Computed values

formula & space group & method & maximum-to-median ratio of the three plasma frequency components, calculated with r2SCAN \\
\hline
Hf$_{2}$SeBr$_{5}$ & #38 & DFT-r2SCAN & 11.6 \\
Au$_{2}$Cs$_{2}$Cl$_{5}$ & #121 & DFT-r2SCAN & 13.8 \\